First-principles data

Crystal, Space group, System, Functional, Remark, Result
SiC, P63mc, "P migration by the interstitial mechanism, 4H, charge -1", HSE06, -, migration barrier in the (0 0 1) plane 1.40 eV
alpha-Fe6Ga5 (110) surface, -, "outermost layer half a plane of Fe, subsurface FeGa", r2SCAN, -, E_surf 1.85 J/m²
tetragonal La-1111 (102) surface, -, "outermost layer FeO, subsurface As, from the bulk band edges", r2SCAN, -, electron affinity 3.17 eV
triclinic Ni1 O10 Te2 V2 (010) surface, P-1, "outermost layer Te, subsurface O", r²SCAN+U, -, filled surface-state position with respect to the VB maximum 0.25 eV; mean in-plane tensile surface stress 0.5 N/m
InSbS3, Pnma, Te on Sb's site, r²SCAN+rVV10 with HSE06 band edges, -, no. of unpaired electrons for defect charge +1 0.00; no. of unpaired electrons for defect charge 0 1; no. of unpaired electrons for defect charge -1 0.00
BiScWO6, P-31c, "(10-10) surface, ending in Sc (out of ScW) over 2 O, 2 O, W (out of ScW) and 2 O, from the bulk band edges", r2SCAN, -, ionization potential 4.63 eV
triclinic B1 Gd3 O3 S3 (011) surface, P-1, "outermost layer S, subsurface O", r2SCAN, -, mean in-plane tensile surface stress 1.3 N/m
Bi4Se3S3, Pmc21, "S vacancy, site 2b at 0.5 0.45 0.27", r²SCAN+rVV10 with HSE06 band edges, further charges may be stable, (0/2+) defect level above the top of the valence band 1.33 eV; (0/2+) defect level below the bottom of the conduction band 0.35 eV